Simulation summary

DFT-r2SCAN gives MgHf2Mo in P4/mmm an unscreened plasma energy of the conduction electrons of 3.79 eV, a lowest of the three principal unscreened plasma energies of 3.45 eV, a lowest volume plasmon energy Ep of 14.19 eV, a total solar absorptance of an opaque surface of 46 %, a visible light transmission (VLT) through a 10 nm film of 26 % and a bandwidth of hyperbolic dispersion of 0.00 eV.

DFT-r2SCAN predicts that CaScNi4 in F-43m has an unscreened plasma energy of the conduction electrons of 3.69 eV, a lowest volume plasmon energy Ep of 9.56 eV, a −ε1/ε2 at 633 nm of 0.23, a total solar absorptance of an opaque surface of 36 %, a visible light transmission (VLT) through a 10 nm film of 24 % and an average interband contribution to Im(ε) in the 800–2500 nm range of 49.

DFT-r2SCAN predicts that NiCuZn2 in Fm-3m has an unscreened plasma energy of the conduction electrons of 8.15 eV, a lowest volume plasmon energy Ep of 13.66 eV, a −ε1/ε2 at 633 nm of 1.1, a total solar absorptance of an opaque surface of 28 %, a visible light transmission (VLT) through a 10 nm film of 44 % and an average interband contribution to Im(ε) in the 800–2500 nm range of 5.5.

DFT-r2SCAN gives TaRh5Al4 in P4/mmm an unscreened plasma energy of the conduction electrons of 4.64 eV, a lowest of the three principal unscreened plasma energies of 4.47 eV, a lowest volume plasmon energy Ep of 20.94 eV, a −ε1/ε2 at 633 nm of 0.14, a total solar absorptance of an opaque surface of 44 % and a visible light transmission (VLT) through a 10 nm film of 28 %.

DFT-r2SCAN predicts that Mg3Zn8In in P3m1 has an unscreened plasma energy of the conduction electrons of 6.06 eV, a lowest of the three principal unscreened plasma energies of 5.98 eV, a lowest volume plasmon energy Ep of 12.00 eV, a −ε1/ε2 at 633 nm of 1.0, a total solar absorptance of an opaque surface of 18 % and a visible light transmission (VLT) through a 10 nm film of 10 %.

DFT-r2SCAN predicts that MgPd3Pt2 in P21/m has an unscreened plasma energy of the conduction electrons of 5.01 eV, a lowest of the three principal unscreened plasma energies of 3.71 eV, a lowest volume plasmon energy Ep of 21.86 eV, a −ε1/ε2 at 633 nm of 0.75, a total solar absorptance of an opaque surface of 28 % and a visible light transmission (VLT) through a 10 nm film of 25 %.

DFT-r2SCAN gives Au5Ga2Sn2 in C2/m an unscreened plasma energy of the conduction electrons of 5.50 eV, a lowest of the three principal unscreened plasma energies of 4.75 eV, a lowest volume plasmon energy Ep of 11.55 eV, a −ε1/ε2 at 633 nm of 0.89, a total solar absorptance of an opaque surface of 26 % and a visible light transmission (VLT) through a 10 nm film of 22 %.

DFT-r2SCAN predicts that HfNb2Pd9 in I4/mmm has an unscreened plasma energy of the conduction electrons of 4.07 eV, a lowest of the three principal unscreened plasma energies of 2.75 eV, a lowest volume plasmon energy Ep of 9.70 eV, a total solar absorptance of an opaque surface of 45 %, a visible light transmission (VLT) through a 10 nm film of 15 % and a bandwidth of hyperbolic dispersion of 0.00 eV.

DFT-r2SCAN gives Y3Ni4Sn2 in C2/m an unscreened plasma energy of the conduction electrons of 3.07 eV, a lowest of the three principal unscreened plasma energies of 2.46 eV, a lowest volume plasmon energy Ep of 13.75 eV, a −ε1/ε2 at 633 nm of 0.20, a total solar absorptance of an opaque surface of 43 % and a visible light transmission (VLT) through a 10 nm film of 31 %.

DFT-r2SCAN gives BaPtSn3 in I4mm an unscreened plasma energy of the conduction electrons of 4.24 eV, a lowest of the three principal unscreened plasma energies of 3.73 eV, a lowest volume plasmon energy Ep of 11.93 eV, a total solar absorptance of an opaque surface of 42 %, a visible light transmission (VLT) through a 10 nm film of 21 % and a bandwidth of hyperbolic dispersion of 0.00 eV.

DFT-r2SCAN gives Y3MgIr2 in P4/mmm an unscreened plasma energy of the conduction electrons of 4.47 eV, a lowest of the three principal unscreened plasma energies of 3.27 eV, a lowest volume plasmon energy Ep of 11.13 eV, a −ε1/ε2 at 633 nm of 0.34, a total solar absorptance of an opaque surface of 40 % and a visible light transmission (VLT) through a 10 nm film of 40 %.

DFT-r2SCAN predicts that Ta3Mo2Pd in P4/mmm has an unscreened plasma energy of the conduction electrons of 4.60 eV, a lowest of the three principal unscreened plasma energies of 4.46 eV, a lowest volume plasmon energy Ep of 14.83 eV, a total solar absorptance of an opaque surface of 39 %, a visible light transmission (VLT) through a 10 nm film of 13 % and a bandwidth of hyperbolic dispersion of 0.00 eV.

DFT-r2SCAN predicts that Mg2Sb in C2/m has an unscreened plasma energy of the conduction electrons of 5.24 eV, a lowest of the three principal unscreened plasma energies of 3.63 eV, a lowest volume plasmon energy Ep of 13.39 eV, a total solar absorptance of an opaque surface of 47 %, a visible light transmission (VLT) through a 10 nm film of 31 % and a bandwidth of hyperbolic dispersion of 0.00 eV.

DFT-r2SCAN gives CaScAu4 in P4/mmm an unscreened plasma energy of the conduction electrons of 4.67 eV, a lowest of the three principal unscreened plasma energies of 4.42 eV, a lowest volume plasmon energy Ep of 11.38 eV, a total solar absorptance of an opaque surface of 48 %, a visible light transmission (VLT) through a 10 nm film of 28 % and a bandwidth of hyperbolic dispersion of 0.00 eV.

DFT-r2SCAN predicts that RhSnBi in F-43m has an unscreened plasma energy of the conduction electrons of 5.45 eV, a lowest volume plasmon energy Ep of 15.30 eV, a −ε1/ε2 at 633 nm of 0.21, a total solar absorptance of an opaque surface of 41 %, a visible light transmission (VLT) through a 10 nm film of 27 % and an average interband contribution to Im(ε) in the 800–2500 nm range of 26.

DFT-r2SCAN predicts that SrPdAgGa2 in I-4m2 has an unscreened plasma energy of the conduction electrons of 5.46 eV, a lowest volume plasmon energy Ep of 11.41 eV, a −ε1/ε2 at 633 nm of 0.78, a total solar absorptance of an opaque surface of 30 %, a visible light transmission (VLT) through a 10 nm film of 36 % and a bandwidth of hyperbolic dispersion of 0.00 eV.

DFT-r2SCAN predicts that Ca3Pt7Si4 in C2/m has an unscreened plasma energy of the conduction electrons of 2.94 eV, a lowest of the three principal unscreened plasma energies of 2.56 eV, a lowest volume plasmon energy Ep of 16.84 eV, a −ε1/ε2 at 633 nm of 0.05, a total solar absorptance of an opaque surface of 45 % and a visible light transmission (VLT) through a 10 nm film of 29 %.

DFT-r2SCAN gives Ba2Sr2Ga3 in C2/m an unscreened plasma energy of the conduction electrons of 2.71 eV, a lowest of the three principal unscreened plasma energies of 1.90 eV, a lowest volume plasmon energy Ep of 9.63 eV, a −ε1/ε2 at 633 nm of 0.39, a total solar absorptance of an opaque surface of 43 % and a visible light transmission (VLT) through a 10 nm film of 38 %.

DFT-r2SCAN predicts that CaCo2PtSi2 in Imma has an unscreened plasma energy of the conduction electrons of 2.70 eV, a lowest of the three principal unscreened plasma energies of 2.09 eV, a lowest volume plasmon energy Ep of 18.56 eV, a −ε1/ε2 at 633 nm of 0.04, a total solar absorptance of an opaque surface of 47 % and a visible light transmission (VLT) through a 10 nm film of 28 %.

DFT-r2SCAN predicts that Cs2RbZnF6 in Fm-3m has an unscreened plasma energy of the conduction electrons of 1.14 eV, a lowest volume plasmon energy Ep of 0.78 eV, a photon-energy span of the clear window above the plasmon of 0.37 eV, a total solar absorptance of an opaque surface of 89 %, a visible light transmission (VLT) through a 10 nm film of 95 % and an average interband contribution to Im(ε) in the 800–2500 nm range of 0.46.

DFT-r2SCAN gives Au3Cd in I4/mmm an unscreened plasma energy of the conduction electrons of 7.55 eV, a lowest of the three principal unscreened plasma energies of 6.57 eV, a −ε1/ε2 at 633 nm of 2.8, a total solar absorptance of an opaque surface of 18 %, a visible light transmission (VLT) through a 10 nm film of 45 % and a bandwidth of hyperbolic dispersion of 0.00 eV.

DFT-r2SCAN gives CaRh6Ge3Si in P-6m2 an unscreened plasma energy of the conduction electrons of 3.30 eV, a lowest volume plasmon energy Ep of 19.47 eV, a total solar absorptance of an opaque surface of 44 %, a visible light transmission (VLT) through a 10 nm film of 25 %, a bandwidth of hyperbolic dispersion of 0.00 eV and an average interband contribution to Im(ε) in the 800–2500 nm range of 35.

DFT-r2SCAN gives MgGa6Al in P4/mmm an unscreened plasma energy of the conduction electrons of 7.21 eV, a lowest of the three principal unscreened plasma energies of 6.88 eV, a lowest volume plasmon energy Ep of 13.87 eV, a −ε1/ε2 at 633 nm of 0.43, a total solar absorptance of an opaque surface of 25 % and a visible light transmission (VLT) through a 10 nm film of 9 %.

DFT-r2SCAN predicts that MoCrIr6 in P4/mmm has an unscreened plasma energy of the conduction electrons of 6.13 eV, a lowest of the three principal unscreened plasma energies of 6.06 eV, a total solar absorptance of an opaque surface of 32 %, a visible light transmission (VLT) through a 10 nm film of 8 %, a bandwidth of hyperbolic dispersion of 0.00 eV and an average interband contribution to Im(ε) in the 800–2500 nm range of 53.